First-principles data

We ran r²SCAN on Dy$_3$CS$_2$ (space group C2/m) and found that its shear modulus G is 76 GPa and its Young's modulus (Y) is 184 GPa. We ran r2SCAN+rVV10 on CdMgTeSe (space group R3m) and found that its static dielectric constant ε$_0$ in the Fröhlich polaron model is 8.5 and its average LO phonon energy is 29 meV. We ran r²SCAN on HfTi2O (space group Cmmm) and found that its shear modulus G is 107 GPa and its Young's modulus (Y) is 263 GPa. When double perovskite PtMgLa$_2$O$_6$ is calculated with strained cells' levels (r2SCAN, without spin-orbit coupling), the CBM deformation potential E$_{def}$ is 4.3 eV.